Computed values

Within LDA, LiNO3 (space group No. 167) is found to have a cell volume per atom of 9 Å³/atom.